Simulation summary

compound & symmetry & case & theory & remark & ¹⁷⁷Hf isotropic hyperfine parameter a$_{iso}$ [MHz] & ¹⁷⁷Hf anisotropic hyperfine parameter b (A∥ = a + 2b) [MHz] \\
\hline
polar orthorhombic HfO$_2$ & No. 29 & F$_\text{O}$-F$_\text{O}$ pair, charge +1, spin 1/2, on the O site with 3 Hf at a mean 2.10 Å and the O site with 3 Hf at a mean 2.10 Å, about C1 symmetry, nucleus: Hf with 7 O at 2.05 to 2.23 Å, 3.34 Å from the atom with the most spin & PBEsol on HSE06 geometries & hardly checked against measurements for such a metal; this charge is never the stable one; the electron may be partly the host's own; the orbital term is left out, and may be large; the isotropic part lacks core polarization & 35.2 & -1.09 \\